First-principles data

We ran r2SCAN on YAuO₃ (#11) and found that its static dielectric constant is 12.4. We ran r2SCAN on Hf3C2N (P-3m1) and found that its resistivity at 300 K (a) is 8.7 μΩ cm and its resistivity at 300 K (c) is 15 μΩ cm. We ran r2SCAN on AgGaSiS₄ (#82) (at 600 K) and found that its frequency below which heat is carried in 100 nm grains (50%) is 40 cm-1 and its frequency below which heat is carried in 100 nm grains (90%) is 112 cm-1. We ran r2SCAN on AgCuPtO₄ (#12) (at 600 K) and found that its lattice thermal conductivity is 2.9 W/(m K), its isotopically pure lattice thermal conductivity is 3.0 W/(m K), its lattice thermal conductivity in 100 nm grains is 2.5 W/(m K), its lattice thermal diffusivity is 0.92 mm²/s, its isochoric heat capacity is 3.22 MJ/(m³ K) and its heat capacity weighted anharmonic linewidth percent of frequency is 3.8. We ran HSE06 + SOC on hole carriers in SrGaGeH (#156) and found that its highest power factor over relaxation time (with a coefficient of at least 100 microvolt per K, 300 K) is 4.3 ×10¹⁰ W/(m K² s), its highest power factor over relaxation time (with a coefficient of at least 100 microvolt per K, 600 K) is 20 ×10¹⁰ W/(m K² s) and its highest power factor over relaxation time (with a coefficient of at least 100 microvolt per K, 900 K) is 44 ×10¹⁰ W/(m K² s). We ran r2SCAN on Mo2NiB2 (Immm) and found that its phonon energy below which half of the resistivity at 77 K lies is 24 meV. We ran PBEsol + SOC on SrIrGa₆ (#123) and found that its root mean square Fermi speed is 0.73 ×10⁶ m/s, its coupling weighted logarithmic mean phonon energy is 11 meV, its coupling weighted root mean square phonon energy is 15 meV, its lambda times mean square phonon energy is 110 meV², its phonon energy below which half of lambda lies is 12 meV and its highest phonon energy is 31 meV. We ran r2SCAN on InAlO₃ (#62) (at 300 K) and found that its lattice thermal conductivity within one 100 nm grain (a) is 4.5 W/(m K), its lattice thermal conductivity within one 100 nm grain (b) is 4.4 W/(m K) and its lattice thermal conductivity within one 100 nm grain (c) is 4.6 W/(m K).